Computed values

| Compound | Symmetry | Case | Method | Result |
|---|---|---|---|---|
| CrNiO3 | R3 | - | DFT-PBE | maximum local spin moment 2.292 μ_B |
| Li2PdO2 | Immm | -2.25% uniaxial strain along [010], other dimensions held | DFT-PBEsol | min. optical phonon freq. at Γ (imag. as negative) 216.6 cm⁻¹; average high-frequency dielectric constant 5.540 |